Q: What does r²SCAN+rVV10 give for CF2OS (space group P21/c) (-0.75% biaxial strain in the (010) plane)?
A: The electron effective mass is 3.12 m0.